Computed values

A Ga atom (bonded to 4 O at 1.82 to 1.89 Å) in amorphous InGaZnO4 quenched at 3 K/ps (defect-free, quenched sample 7) was studied in r²SCAN (remark: such values missed their lab check; a learned potential made the glass), where its C_Q(⁷¹Ga) equals 15.8 MHz and its quadrupolar asymmetry parameter η_Q equals 0.76.